First-principles data

crystal  space group  method  result
Li2YBiS4  R-3m, no. 166  GGA-PBE  net magnetization 0.00 μ_B/atom
LiSc(CN2)2  C2/m, no. 12  GGA-PBEsol  enthalpy of formation -0.76 eV atom⁻¹